## non-polar orthorhombic (Pbcn) HfO2 with Sc on 6.25% of the cation sites and V on 6.25% of the cation sites, stress-free, one quasi-random Hf28Sc2V2O64 cell
r²SCAN results
remark: not checked against measurements
theoretical band gap (counting any defect levels): 2.5 eV

## alpha-GaN, F<sub>N</sub>-Mn<sub>Ga</sub>, charge +1, spin 5/2, about Cs symmetry, nucleus: Ga with 4 N at 1.90 to 1.96 Å, 3.24 Å from the atom with the most spin
DD-PBE0 on HSE06 geometries results
quadrupole coupling eQVzz/h of ⁶⁹Ga: -12.4 MHz
net spin on the atom (in its Voronoi cell): 0.010 electrons